Simulation summary

compound & symmetry & case & functional & remark & result \\
\hline
a free-standing (001) film of 2 cation layers cut from tetragonal (P42/nmc) HfO2 & - & indexed on a 3.6 × 3.6 × 5.2 Å cell, bare, held to its symmetry & PBEsol on r2SCAN+rVV10 geometries & not checked against measurements & energy of the parent bulk crystal relative to the bulk monoclinic (P21/c) phase 134.8 meV per cation \\
In-Ga-Zn oxide (amorphous, 5:1:6 metal atomic ratio) & - & O atom (bonded to 3 In and 2 Zn; to 3 In and 1 Zn without the defect; 2.42 Å from the defect) at an O vacancy holding one H (charge -1; as H on metal; the missing O was bonded to 1 In and 3 Zn; nearest metals Zn at 1.6 Å, Zn at 1.8 Å, In at 2.0 Å, Zn at 2.2 Å and Zn at 3.1 Å) & r2SCAN & not checked against measurements; a learned potential made the glass; it may ionize in a larger cell; metals trap two of the electrons, and in HSE06 such forms are almost never as stable as charge +1; without the cell's charged background, about 0.2 eV higher per unit of positive charge; with the core hole its sign may differ & ΔE_B(O 1s, initial state) with respect to the pristine-film O average 0.05 eV; initial-state O 1s core-level shift (CLS) from the same atom's binding energy in the pristine structure 0.19 eV \\
Si vacancy with added 2 H near the interface of SiO2 on 4H-SiC(11-20) & - & distance 2.3 Å from interface 1 into 4H-SiC & TASK & one site in one model; shallow levels aren't counted; a broken-symmetry spin state & trap charge state in equilibrium with E_F at E_v of 4H-SiC 0.00 e; stable charge q for a Fermi energy at the 4H-SiC conduction-band edge -2 e \\
rhodium (111) surface with adsorbed NH3 & - & simulation cell of 1.01 nm² in the surface plane & r2SCAN+rVV10//rev-vdW-DF2 & at best metastable in rev-vdW-DF2; the slab's lower magnetic state isn't used & integral adsorption energy per adsorbate at 7.9 nm⁻² (negative if bound) -0.64 eV \\
indium-doped wurtzite AlN (16.7% of cation sites) & - & film orientation (0001), -1% biaxial strain, Al40In8N48 simulation cell, one quasi-random structure & r2SCAN+rVV10 & not checked against measurements & open-circuit longitudinal sound velocity along the c axis 9.78 km s⁻¹ \\
Ru segregated to the coincidence interface between Mo(001) and TiN(001) & - & areal solute density 1/0.79 nm⁻², commensurate 8:9 surface cells, θ = 45°, ε(TiN) = -0.7%, -0.7% & RPBE & not checked against measurements; an idealized interface, with no sites tried inside the TiN & E_seg at the most favorable segregation site, relative to a substitutional site in bulk Mo (negative if bound) -1.82 eV \\
a shorted capacitor of tetragonal (P4mm) KNbO3 (001) between Ir-ended IrAl(001) electrodes & - & 17 cation planes thick, ending in NbO2, CsCl-type IrAl strained to fit the film, abrupt single-domain model, planes counted from the interface that the polarization points away from & r2SCAN+rVV10 & not checked against measurements; the electrode is strained by up to 6.1% & average cation Bader charge in cation layer 13 2.85 e; average cation Bader charge in cation layer 14 0.83 e; average cation Bader charge in cation layer 15 2.83 e; average cation Bader charge in cation layer 16 0.83 e; average cation Bader charge in cation layer 17 2.47 e \\
the transition state of the gas-phase insertion SiCl4 + SiCl2 → Si2Cl6 & - & singlet path & ωB97X-D3(BJ) & - & bond-breaking Si···Cl distance 2.16 angstrom; bond order (Mayer) of the Si–Cl bond undergoing cleavage 0.88; Si–Si distance of the bond being formed 2.53 angstrom; Mayer bond order of the nascent Si–Si bond 0.59; forming Si–Cl bond length 2.49 angstrom; Si–Cl Mayer bond order (forming bond) 0.47 \\
gaseous CrCl2 & - & name: chromium dichloride & B2GP-PLYP-D3(BJ)//ωB97X-D3(BJ) & not checked against measurements; spin-contaminated & vertical ionization potential 10.20 eV \\
gas-phase reaction Pb(OtBu)4 → Pb(OtBu)3 + OtBu & - & - & ωB97M-V//PBE0-D3(BJ) & not checked against measurements & BDE at 298 K 211.7 kJ/mol; reaction Gibbs energy, Δ_rG, at T = 298 K and p = 1 bar 149 kJ/mol; reaction Gibbs energy, Δ_rG, at T = 500 K and p = 1 bar 104 kJ/mol; reaction Gibbs energy, Δ_rG, at T = 700 K and p = 1 bar 58 kJ/mol \\
Ga0.75Sc0.25N with 33.3% cation-site Al doping in the layered-hexagonal (h-BN-type) phase, layers held planar & - & unstressed, disorder represented by a single Ga20Al16Sc12N48 quasirandom cell & PBEsol & not checked against measurements & energy difference from the wurtzite phase, E − E_wurtzite 180.9 meV per formula unit \\
ordered Hf0.5Zr0.5O2 & Pc & point defect N_O, polar orthorhombic phase, Hf and Zr in alternate (001) planes, charge 0, spin 1/2, on the O site with 2 Hf and 1 Zr at a mean 2.11 Å, about C1 symmetry, nucleus: Hf with 1 N at 2.10 Å and 6 O at 2.11 to 2.24 Å, 2.1 Å from the atom with the most spin & PBEsol on HSE06 geometries & this charge is never the stable one; the isotropic part lacks core polarization & A_iso(¹⁷⁷Hf) -21.9 MHz; ¹⁷⁷Hf dipolar HFC A_dip (A∥ = A_iso + 2A_dip) 0.46 MHz \\